O-modified W(110) (4.7 O nm⁻² added to the bare surface), recoil ejection of WO from the surface, whole-group outward normal kick of WO (shared ligands counted), surface bonds 10 W-W + 1 W-O + 2 O-W, W depth 1.15 Å below the highest atom, 0.85 nm² cell at 0 K by r²SCAN+rVV10 on r²SCAN geometries (remark: the same calculation in r2SCAN missed its lab check on differences between elements' cohesive energies) → frozen-fragment dissociation energy for loss of neutral WO 13.87 eV
third intermediate in the aqueous cleavage of the Ge-O bond of Ge(OH)3-OSiH3 (a cluster model of SiGe's oxide) by acid hydrolysis with H3O⁺, 4 further explicit waters, etchant at 1 mol/L, associative path; at this point: adduct by B3LYP-D4/C-PCM → interatomic distance r(Ge-O) for the bond to the departing group 2.161 Å
In-Ga-O in the amorphous phase (In:Ga at. ratio 2:1), In atom (bonded to 5 O; to 6 O without the defect; 3.56 Å from the defect) at an O vacancy (charge +2; the missing O was bonded to 2 In and 1 Ga; nearest metals In at 2.0 Å, In at 2.1 Å, Ga at 2.4 Å, In at 2.9 Å and Ga at 3.4 Å) by r²SCAN (remark: such values missed their lab check, which had only other elements; a learned potential made the glass; includes a lasting rearrangement of the glass) → ¹¹⁵In NQCC (C_Q) 277 MHz, electric-field-gradient (EFG) asymmetry η 0.47
one boron atom introduced into the amorphous Ti35Si22N43 structure, in one cell, at the most stable site, with nearby atoms N 1.48, Si 2.05, Si 2.14, Ti 2.26, Ti 2.33, Ti 2.52, Ti 2.88 Å away by r²SCAN (remark: a learned potential made the glass) → partial charge on boron from Bader analysis -0.26 e, approximate partial molar volume of boron (per atom) 2.2 Å^3, difference in total cell moment, with added B minus host alone -2.04 μB, maximum atomic displacement in the host (occurring for Ti) 0.25 Å
loss of one H atom from adsorbed CH3CH(CH3)OH to the Mo(110) surface, leaving CH3C(CH3)OH* and H*, at a CH2CHCHCH2 precoverage of 1.8 per nm², A = 1.12 nm² by rev-vdW-DF2 (remark: this method missed its lab check on clean surfaces' barriers; the layer has a lower arrangement that the search missed; any barrier to entering the layer is left out) → apparent activation barrier, referenced to the gas-phase reactant 0.14 eV
Ga-Zn-O in the amorphous phase (Ga:Zn at. ratio 5:1), H atom (of a hydroxyl; nearest O at 0.972 and 1.89 Å; its O has Ga at 1.97 Å (which has 4 O), Ga at 2.22 Å (5 O), Zn at 2.22 Å (5 O)) at interstitial H (charge -1; as a hydroxyl; nearest metals Ga at 2.2 Å, Zn at 2.5 Å, Ga at 2.5 Å, Ga at 2.7 Å and Ga at 3.1 Å) by HSE06 on r²SCAN geometries (remark: such values missed their lab check, which had only other elements; a learned potential made the glass; metals trap two of the electrons; includes a lasting rearrangement of the glass) → electric quadrupole coupling constant C_Q of the ²H nucleus 0.271 MHz, electric-field-gradient (EFG) asymmetry η 0.06
the reaction CH3OH* → CH3* + OH* on Si/Ti-terminated C54-TiSi2(131) (axes a < b < c) by harmonic transition-state theory on rev-vdW-DF2 (remark: this method missed its lab check on barriers) → base-10 logarithm of the forward reaction rate constant in s⁻¹ at 200 °C 1.9, base-10 logarithm of the forward reaction rate constant in s⁻¹ at 300 °C 4.1, base-10 logarithm of the forward reaction rate constant in s⁻¹ at 400 °C 5.7, base-10 logarithm of the per-site reverse rate constant in s⁻¹ at 300 °C and unit coverages -8.0, log10 of the reactive sticking coefficient at 300 °C -0.9
O vacancy with one H inside, in amorphous SnZnO (cation ratio Sn:Zn = 2:1), total charge +1, r(H–Sn) = 1.79 Å, r(H–Zn) = 2.11 Å, r(H···O) = 2.38 Å to the nearest O by r²SCAN (remark: a learned potential made the glass; this method's wavenumbers just missed their lab check) → highest harmonic vibrational frequency of H 1625 1/cm, QB(H) -0.43 e
rutile SnO2 (P42/mnm), Sb on Sn's site next to Zn on Sn's site, charge +1, spin 1, about C1 symmetry, nucleus: Zn with 5 O at 1.95 to 2.22 Å, part of the defect, 2.29 Å from the atom with the most spin by r²SCAN on HSE06 geometries → quadrupole coupling constant of ⁶⁷Zn 14.5 MHz, ∫(ρ↑ − ρ↓) dV over the atom's Voronoi cell 0.011 electrons
Si replacing Ti at the N-terminated wurtzite AlN(000-1)/C54 TiSi2(001) coincidence interface, substituting for Ti 3.0 Å from the interface plane, one antisite atom per 0.79 nm², matched at 4:9 surface cells, rotated by 0.1°, AlN strained by 2.5% and 1.9%, with a the shortest axis and c the longest by r²SCAN (remark: not checked against measurements; an idealized interface, with no sites tried inside the AlN) → segregation energy E_seg (zero: solute substituting in bulk TiSi2, negative: bound) -1.87 eV
amorphous In-Ga oxide (In:Ga = 1:2), In atom (bonded to 5 O; 2.50 Å from the defect) at interstitial H (charge -1; as a hydroxyl; nearest metals Ga at 2.3 Å, In at 2.5 Å, In at 2.5 Å, In at 2.8 Å and Ga at 3.1 Å) by HSE06 on r²SCAN geometries (remark: such values missed their lab check, which had only other elements; a learned potential made the glass; metals trap two of the electrons, and in HSE06 such forms are almost never as stable as charge +1; includes a lasting rearrangement of the glass) → ¹¹⁵In NQCC (C_Q) 222 MHz
amorphous In-Ga-Zn oxide (In:Ga:Zn = 3:1:1), In atom (bonded to 5 O at 2.06 to 2.18 Å), defect-free, quenched sample 6 by r²SCAN (remark: such values missed their lab check, which had only other elements; a learned potential made the glass) → ¹¹⁵In NQCC (C_Q) 110 MHz, electric-field-gradient (EFG) asymmetry η 0.81
bare zinc-blende ZnS(110), Cl atom (bonded to Mo; one of 2 alike) of intact adsorbed MoO2Cl2, adsorbate coverage of 0.82 per nm² by PBEsol ΔSCF on r²SCAN+rVV10 geometries (remark: its lab check passed, but had no case like this; less sure, as electrons probably drifted into a level that the hole pulls down) → Cl 2p3/2 binding energy (referenced to the vacuum level of the adsorbate-free surface, calibrated to one measured line) 204.27 eV
4H-silicon carbide, S-for-Si substitution, 4H polytype, charge -1, spin 1/2, on the quasi-cubic site of Si, about Cs symmetry, nucleus: Si with 4 C at 1.88 to 1.89 Å, 1.88 Å from the atom with the most spin, mean of 2 alike by HSE06 (remark: the isotropic part lacks core polarization) → isotropic ²⁹Si hyperfine parameter A_iso 9.91 MHz, A_dip(²⁹Si) (A∥ = A_iso + 2A_dip) -1.07 MHz
amorphous In-Zn oxide (In:Zn = 1:3), Zn atom (bonded to 5 O; 2.46 Å from the defect) at interstitial H (charge -1; as a hydroxyl; nearest metals Zn at 2.3 Å, Zn at 2.4 Å, Zn at 2.5 Å, Zn at 2.5 Å and Zn at 2.5 Å) by r²SCAN (remark: such values missed their lab check; a learned potential made the glass; it may ionize in a larger cell; metals trap two of the electrons, and in HSE06 such forms are almost never as stable as charge +1) → QCC C_Q for Zn-67 13.1 MHz, electric-field-gradient (EFG) asymmetry η 0.15
reaction AlH3(N(CH3)3)* → AlH2(N(CH3)3)* + H* on Al-terminated γ-TiAl(110) precovered with 7.3 Br per nm², A = 1.37 nm² by harmonic transition-state theory on r²SCAN+rVV10//rev-vdW-DF2 (remark: the same calculation in rev-vdW-DF2 missed its lab check on clean surfaces' barriers; the surface itself rearranges; the layer rearranges into a lower form than its reference; an adsorbed state may be short-lived; it may split as it lands; the layer has a lower arrangement that the search missed; counts from the reactant's rearranged layer; the top may be too high, as its layer is in a higher form than the reactant's; may include a further rebuilding of the surface; the slab's lower magnetic state isn't used; may be too fast, as any rise to the separated fragments isn't counted) → base-10 logarithm of the forward reaction rate constant in s⁻¹ at 200 °C 10.0, base-10 logarithm of the forward reaction rate constant in s⁻¹ at 300 °C 10.5, base-10 logarithm of the forward reaction rate constant in s⁻¹ at 400 °C 10.9